HfZrO4 (hafnium zirconium oxide) (No. 7), F_O–H_i, polar orthorhombic phase, Hf and Zr in alternate (001) planes, charge +1, spin 1/2, on the O site with 1 Hf and 2 Zr at a mean 2.11 Å, about C1 symmetry, nucleus: Zr with 6 O at 2.10 to 2.40 Å and 1 F at 2.20 Å, with the most spin
functional: DFT-HSE06
remark: hardly checked against measurements for such a metal; this charge is never the stable one; much of the isotropic part may be the PAW potential's error; the isotropic part is numerically unsure by about 3 MHz; the orbital term is left out, and may be large; the isotropic part lacks core polarization
isotropic ⁹¹Zr hyperfine coupling a: 81.9 MHz